Calculated properties

the selenium–cadmium neutral-atom pair in isolation (lowest electronic state found, the interaction energy over the bare nuclei's repulsion) was studied in scalar-relativistic r²SCAN (remark: not checked against measurements), where its screening function at r = 2.2 Å equals -8.18e-05 and its screening function at r = 2.4 Å equals -0.000103.
the ruthenium–bismuth neutral-atom pair in isolation (lowest electronic state found, the interaction energy over the bare nuclei's repulsion) was studied in scalar-relativistic r²SCAN (remark: not checked against measurements), where its screening function at r = 0.9 Å equals 0.00838, its screening function at r = 1 Å equals 0.00593 and its screening function at r = 1.1 Å equals 0.00425.
Within scalar-relativistic r²SCAN, the nitrogen–scandium neutral-atom pair in isolation (lowest electronic state found, the interaction energy over the bare nuclei's repulsion) (remark: not checked against measurements; the basis may hold a barely bound electron too tightly) is found to have a screening function at r = 0.5 Å of 0.0912.
the beryllium–iridium neutral-atom pair in isolation (lowest electronic state found, the interaction energy over the bare nuclei's repulsion) was studied in scalar-relativistic r²SCAN (remark: not checked against measurements; lacks spin-orbit coupling, which matters here), where its screening function at r = 1.3 Å equals 0.00172, its screening function at r = 1.4 Å equals 0.000640, its screening function at r = 1.5 Å equals -0.000130 and its screening function at r = 1.6 Å equals -0.000665.
Within scalar-relativistic r²SCAN, an isolated pair of neutral Ti and La atoms (lowest electronic state found, the interaction energy over the bare nuclei's repulsion) (remark: not checked against measurements) is found to have a screening function at r = 0.7 Å of 0.0240, a screening function at r = 0.8 Å of 0.0172 and a screening function at r = 0.9 Å of 0.0125.
Within scalar-relativistic r²SCAN, the magnesium–calcium neutral-atom pair in isolation (lowest electronic state found, the interaction energy over the bare nuclei's repulsion) (remark: not checked against measurements) is found to have a screening function at r = 0.9 Å of 0.0269, a screening function at r = 1 Å of 0.0213, a screening function at r = 1.1 Å of 0.0164, a screening function at r = 1.2 Å of 0.0124, a screening function at r = 1.3 Å of 0.00928 and a screening function at r = 1.4 Å of 0.00706.
an isolated pair of neutral Cr and Ru atoms (lowest electronic state found, the interaction energy over the bare nuclei's repulsion) was studied in scalar-relativistic r²SCAN (remark: not checked against measurements), where its screening function at r = 1.2 Å equals 0.00256, its screening function at r = 1.3 Å equals 0.00146, its screening function at r = 1.4 Å equals 0.000742, its screening function at r = 1.5 Å equals 0.000292, its screening function at r = 1.6 Å equals 3e-05 and its screening function at r = 1.8 Å equals -0.000165.
Within scalar-relativistic r²SCAN, the platinum–gold neutral-atom pair in isolation (lowest electronic state found, the interaction energy over the bare nuclei's repulsion) (remark: not checked against measurements; lacks spin-orbit coupling, which matters here) is found to have a screening function at r = 1.2 Å of 0.00187, a screening function at r = 1.3 Å of 0.00130, a screening function at r = 1.4 Å of 0.000883, a screening function at r = 1.5 Å of 0.000588, a screening function at r = 1.6 Å of 0.000379 and a screening function at r = 1.8 Å of 0.000127.